Calculated properties

r2SCAN shifted to the HSE06 gap predicts that tetragonal OSZn<sub>2</sub> (No. 122) has a computed absorption threshold measured from the band-gap energy of 0.08 eV, a lowest photon energy with direct absorption coefficient α<sub>dir</sub> ≥ 10 μm⁻¹ of 3.77 eV, a direct optical absorption coefficient α at λ = 589 nm of 0.00 per μm and an ideal solar cell efficiency for a 0.5 μm thick absorber with direct absorption only of 9.6 %.
r²SCAN predicts that YRhP (I41md) has a position of the reflectivity dip of 610 nm and a reflectance at the dip minimum of 50 %.